| Formula | Symmetry | Functional | Formation enthalpy [eV per atom] |
|---|---|---|---|
| GaLiAs | P-3m1, #164 | r²SCAN | -0.55 |